Simulation summary

Crystal; Symmetry; System; Theory; Remark; E_surf [J m⁻²]
SrIr2Ge2; I4/mmm; (100) surface, 4.2 Å film; r²SCAN+SOC; -; 1.43
ordered Sc0.6Ga0.4N; #71; (001) face, d_slab = 7.7 Å; PBEsol; -; 2.75
Sc2HfNiCu2Al3; Amm2; (010) surface, 6.0 Å film; r²SCAN+rVV10; -; 2.09
PdAg4Sn; #12; (100) face, d_slab = 8.6 Å; r²SCAN+SOC; doubtful: it includes the strain energy of another functional's geometry; 0.91
Ti5Co6Ni; Immm; (001) surface, 17.8 Å film; r²SCAN; -; 2.39
Ca3Pd2Au; #123; (110) face, d_slab = 9.9 Å; HSE06; doubtful: it includes the strain energy of another functional's geometry; 0.65
ordered Ga0.5Al0.5As0.5Sb0.5; #160; (11-20) face, d_slab = 10.4 Å; PET-MAD-S 1.6 (machine-learned potential); -; 0.61
In6HgTe4; P-1; (110) surface, 4.0 Å film; PBEsol; -; 0.23
NbRu3Co2Al4; #99; (110) face, d_slab = 8.5 Å; HSE06; doubtful: it includes the strain energy of another functional's geometry; 2.33
MgCu2In; #194; (11-20) face, d_slab = 10.9 Å; r²SCAN+D3(BJ)-ATM; -; 1.34
LaInPo2; #38; (110) face, d_slab = 9.7 Å; r²SCAN+rVV10+SOC; doubtful: it includes the strain energy of another functional's geometry; 0.55
Pd6SnSb2; #189; (10-10) face, d_slab = 19.3 Å; WC; doubtful: it includes the strain energy of another functional's geometry; 1.23
Zr2Rh2In; P4/mbm; (100) surface, 7.5 Å film; r²SCAN+D3(BJ)-ATM+SOC; -; 2.03
ordered InAs0.2Sb0.8; #8; (010) face, d_slab = 9.1 Å; MACE-MPA-0+D3(BJ) (machine-learned potential); -; 0.57
Pd2Te3; #164; (10-10) face, d_slab = 3.5 Å; PBEsol; -; 0.38
Ca2CdSbBi; #36; (100) face, d_slab = 9.3 Å; r²SCAN; -; 0.78